We ran transition-state theory on r²SCAN+rVV10 on MoCl5 adsorbed on a full inhibitor layer of butanethiol (bound by BuSH + OH* → C4H9S* + H2O; 3.1 per nm²) on non-crystalline Ta2O5 with 4.7 surface OH groups per square nanometer (simulation cell cross-section 1.27 nm²) (remark: not checked against measurements; one patch of a glass that a learned potential made; other bonds change too; the slab has a lower form; with estimated vibrations) and found that its log10(ν_des / s⁻¹) for desorption of the intact molecule at 400 °C is 17.4 and its log10 of the molecular desorption rate constant in s⁻¹ at 550 °C is 9.6.